Calculated properties

- B4 ZnO, copper–sulfur complex (Cu_Zn–S_O): PBE0 (remark: Cu_Zn–S_O(+4) may not be converged; Cu_Zn–S_O can rearrange into a lower defect) E(2+/4+) - E_VBM 0.59 eV
- ordered Hg₀.₅Zn₀.₅Se [Pna2₁], mercury interstitial: HSE06 (remark: further charges may be stable) E(+/2+) - E_VBM 0.92 eV, E_CBM - E(+/2+) 0.15 eV